First-principles data

DFT (r2SCAN) gives an O atom (bonded to 4 In; 3.99 Å from the defect) at an O vacancy holding two H (charge 0; as two H on metals; the missing O was bonded to 1 In and 2 Ga; nearest metals Ga at 1.9 Å, Ga at 2.0 Å, In at 2.3 Å, In at 3.2 Å and Ga at 3.2 Å) in a-InGaO (In:Ga = 3:1) (remark: not checked against measurements; a learned potential made the glass; with the core hole its sign may differ) an O 1s XPS binding energy shift (initial-state approximation) referenced to the mean of all O sites in the defect-free film of -0.26 eV and an initial-state chemical shift of the O 1s XPS binding energy from the same atom's defect-free value of 0.06 eV.

RPBE//rev-vdW-DF2 gives the reaction AlCl3* → AlCl2* + Cl* on Mo(111) (remark: this method puts whole depositions too far uphill) a Δ_rE for separately adsorbed species of -0.15 eV.

DFT (r2SCAN) gives a freestanding NW (wire axis ∥ [110], D = 0.43 nm) of W (space group Im-3m) (4 atoms per repeat, 300 K, current along the wire) (remark: not checked against measurements) a ballistic conductance of 3.00 G₀, a ballistic conductance per unit area of 1.63 ×10¹⁵ S/m², a ballistic conductance per unit area relative to bulk of 2.06 and a ratio of electrical conductivity to that of the bulk for a common constant relaxation time of 1.48.

rev-vdW-DF2 gives the band of the bend of OH bonded to Si (mixed with the rock of CH3 bonded to N; the highest in wavenumber of 3 such; one mode per cell) at the reacting site after the step O-H* + HfCp(NMe2)3 → O-Hf(C5H5)(NMe2)2* + HNMe2 on hydroxylated (101) face of α-cristobalite SiO₂ with 4.9 OH nm⁻² present as single silanols (1.6 nm² cell) (remark: not checked against measurements; the product may have lower forms) an absolute IR intensity A per cell (E-field perpendicular to the surface) of 72 km/mol.

HSE06-D3(BJ)//r2SCAN+rVV10 with a ωB97M-V cluster correction predicts that the reaction GeCl2(g) + H* → GeHCl2* (insertion in a surface bond) at a surface Si atom on H/Si(001)-(2×1) surface (2.36 nm² cell) (remark: not checked against measurements) has an energy barrier relative to the adsorbed reactants of 1.31 eV, an E_TS relative to the separated reactants of 0.71 eV, an activation barrier for the reverse reaction of 1.66 eV and an overall ΔE‡ (greatest rise from any state to any that follows it) of 1.31 eV.

PBEsol at r2SCAN's lattice predicts that copper substituting for zinc next to interstitial hydrogen in ZnO (charge 0, Cs symmetry) has a hydrogen–oxygen bond distance in the defect center of 1.002 Å and a H...O separation between the hydrogen of the defect and the closest acceptor it points towards of 2.428 Å.

CCSD(T)//ωB97X-D3(BJ) gives the gas-phase silylation reaction SiBr₄ + SiH₄ → SiH₃SiBr₃ + HBr (remark: not checked against measurements) an enthalpy of reaction at 298 K of 73.0 kJ/mol.

DFT (r2SCAN) predicts that an O atom (neighbours Ga at 1.84 Å (which has 4 O), Ga at 1.89 Å (3 O), Ga at 2.13 Å (4 O); 2.36 Å from the defect) at an O vacancy holding one H (charge 0; as H on metal; the missing O was bonded to 3 Ga; nearest metals Ga at 1.6 Å, Ga at 1.9 Å, Ga at 2.3 Å, Ga at 3.4 Å and Ga at 3.6 Å) in a-InGaO (In:Ga = 1:5) (remark: not checked against measurements; a learned potential made the glass; this form is never the stable one in HSE06) has a ¹⁷O isotropic hyperfine coupling constant of -44.9 MHz, a smallest-magnitude ¹⁷O A-tensor principal component of -32.9 MHz, a ¹⁷O hyperfine coupling A_yy (intermediate-magnitude principal value) of -33.4 MHz and a largest-magnitude principal component of the oxygen-17 hyperfine interaction of -68.5 MHz.

PW6B95-D3(BJ)//ωB97X-D3(BJ) gives the product complex of the gas-phase ligand exchange Cu(iPr-amd) + SiH2Cl2 → CuCl + SiH2ClN(C(CH3)(NCH(CH3)2))(CH(CH3)2) (singlet; iPr-amd: N,N'-diisopropylacetamidinate) (remark: not checked against measurements) an enthalpy at 298 K with respect to the infinitely separated reactants of -206.9 kJ/mol.

DFT (r2SCAN) gives an O atom (bonded to 1 In and 2 Ga; 2.55 Å from the defect) at an O vacancy (charge 0; the missing O was bonded to 2 Ga and 2 Zn; nearest metals Ga at 1.2 Å, Zn at 1.8 Å, Zn at 1.9 Å, Ga at 2.6 Å and Ga at 2.9 Å) in low-density amorphous InGaZnO₄ (5.53 g/cm³) (remark: not checked against measurements; a learned potential made the glass; with the core hole its sign may differ) an O 1s XPS binding energy shift (initial-state approximation) referenced to the mean of all O sites in the defect-free film of 0.59 eV and an initial-state chemical shift of the O 1s XPS binding energy from the same atom's defect-free value of 0.03 eV.

ωB97X-D3(BJ) predicts that gaseous As(tBu)⁺ (doublet, rearranged, cation of: (tert-butyl)arsenic) has a Hirshfeld charge on As of 0.53 e and a Hirshfeld spin density on As of 0.89.

ωB97M-V/SMD//B3LYP-D4 with no outer waters gives [Ag(NH₃)₄]+ in aqueous media (tetrahedral, singlet) a HOMO energy of -9.162 eV, a LUMO level (possibly a diffuse orbital) of 0.694 eV, a continuum solvation free energy ΔG_solv of -194.0 kJ/mol and a dipole moment in the center-of-mass frame of 0.06 D.

HSE06 ΔSCF on r2SCAN geometries gives the O atom (of those within 4 Å) whose 1s level changes most at an O vacancy (charge 0) in a-InZnO (In:Zn = 2:1) (remark: not checked against measurements; a learned potential made the glass; some sites may ionize in a larger cell) an average O 1s chemical shift from the mean oxygen binding energy in the defect-free film (5 sites) of -0.09 eV, a ΔBE(O 1s) relative to the O mean in the defect-free film (min of 5 sites) of -0.34 eV, a highest of 5 site-resolved oxygen 1s binding-energy shifts, with the oxygen mean in the defect-free film taken as zero of 0.41 eV and a 1σ of the O 1s CLS (N = 5 sites) of 0.29 eV.

rev-vdW-DF2//r2SCAN+rVV10 gives the reaction [C4H9O3P]H* + HfCl4 → [C4H9O3P]HfCl3* + HCl at a full inhibitor layer of butylphosphonic acid (bound by BuPO3H2 → PC4H10O3* + ½ H2; 5.6 per nm²), less one molecule per cell, on clean TiN(100) (1.78 nm² cell) (remark: not checked against measurements; an unconfirmed saddle) a TS energy relative to separated reactants of 1.51 eV and an activation energy from the adsorbed state of 1.89 eV.

harmonic transition-state theory on RPBE//rev-vdW-DF2 gives the surface step CH₃CH₂C(O)CHCCHC* + O* → CH₃CHC(O)CHCCHC* + OH* on the (0001) face of ruthenium (remark: the barrier may be too low, as DFT didn't follow the whole path) a log10 of the forward rate constant in s⁻¹ at 200 °C, per site at unit coverages of 1.6, a log10 of the forward rate constant in s⁻¹ at 300 °C, per site at unit coverages of 3.6, a log10 of the forward rate constant in s⁻¹ at 400 °C, per site at unit coverages of 5.0 and a common logarithm of the rate constant of the back reaction in s⁻¹ per site, at 300 °C and unit coverages of 9.6.

RPBE + harmonic transition-state theory on rescaled rev-vdW-DF2 geometries and vibrations gives C in-diffusion at Al/Rh-terminated RhAl(110) (1.3 C atoms/nm², from its most stable site on the surface to that up to 2.15 Å deep) (remark: not checked against measurements; a lower route may have been missed) a log₁₀ k (T = 200 °C, k in s⁻¹) of 0.3, a log₁₀ k (T = 300 °C, k in s⁻¹) of 2.4 and a log₁₀ k (T = 400 °C, k in s⁻¹) of 4.0.

r2SCAN+rVV10 gives a slab model of the monoclinic Hf₀.₅Zr₀.₅O₂ (-101) surface (P21/c, free-standing, 8 cation layers) (Hf and Zr in alternate planes, in-plane lattice relaxed, with areas as cut, bare) (remark: not checked against measurements) an E_surf (mean of both faces) of 1.68 J/m2, an energy difference E − E_m (m: bulk monoclinic P21/c phase) of 460.0 meV per cation and an abs. face-to-face vacuum-level offset of 0.00 eV.

ωB97M-V/SMD//B3LYP-D4 predicts that the aqueous cleavage of the Ge-Sn bond of GeH2(OH)-SnH3 (a cluster model of GeSn) by water (3 further explicit waters, in pure water, direct path with no adduct) (remark: this method missed its lab check; the change with temperature is unreliable) has a ΔG‡ at 80 °C (maximum rise in G from the reactants or any prior minimum) of 128.4 kJ/mol, a decadic logarithm of the Eyring–Polanyi rate per bond in s⁻¹ at 80 °C in neat water of -6.1, a ΔG‡ at 160 °C (maximum rise in G from the reactants or any prior minimum) of 140.6 kJ/mol and a decadic logarithm of the Eyring–Polanyi rate per bond in s⁻¹ at 160 °C in neat water of -4.0.

r2SCAN + Boltzmann transport with electron-phonon scattering predicts that W2NiB2 (space group Immm) (axes a < b < c) (remark: this method missed its lab check) has an electrical resistivity due to phonon scattering at 295 K, current along a of 23.2 uOhm cm, a ρ_ph along the b axis at 295 K of 22.5 uOhm cm, an electron-phonon resistivity at 295 K along [001] of 25.5 uOhm cm, a phonon-limited resistivity 3/Tr(σ) at 295 K of 23.7 uOhm cm and a λ_mfp at 295 K, from ρλ/ρ_e-ph of 7.39 nm.

hybrid DFT (HSE06) gives carbon substituting for selenium in alpha-GeSe (space group Pnma) (with the pure elements as reservoirs) (remark: not checked against measurements) a defect formation energy at mid-gap of 3.30 eV, a preferred defect charge q with the electron chemical potential at mid-gap of -2 e, a formation energy E_f of the defect with charge 0 for a Fermi level at the top of the valence band of 4.07 eV, a formation energy E_f of the defect with charge -1 for a Fermi level at the top of the valence band of 4.33 eV and a formation energy E_f of the defect with charge -2 for a Fermi level at the top of the valence band of 4.65 eV.

binary-encounter-Bethe (BEB) theory on Hartree-Fock orbitals with an ωB97M-V threshold gives gaseous YOCl (name: chlorooxoyttrium) (remark: not checked against measurements; Hartree-Fock's electronic state may differ from DFT's) a maximum total ionisation cross section by electron impact of 9.81 Å² and an electron impact energy at maximum σ_ion of 72 eV.

rev-vdW-DF2 gives decomposition of adsorbed SiF₂N(CH₃)₂ to adsorbed N(CH₃)₂ and adsorbed SiF₂ on Ni/Si-terminated NiSi(111) (remark: not checked against measurements) a Δ_rE for separately adsorbed species of 0.24 eV.

CCSD(T)//ωB97X-D3(BJ) gives gaseous Si(CF3)Cl2 (name: dichloro(trifluoromethyl)silicon) (remark: not checked against measurements) an IP_vert of 9.42 eV, an adiabatic IP of 8.24 eV, an EA (vertical) of 2.15 eV and an anion vertical electron detachment energy (VEDE) of 3.88 eV.

RPBE-D3//r2SCAN+rVV10 gives AlCl₃/α-Al₂O₃(0001) (clean surface) (coverage 0.73 per nm², intact) (remark: not checked against measurements) an adsorption energy E_ads, with ½ E(Al₂Cl₆) as the adsorbate reference of -4.51 eV.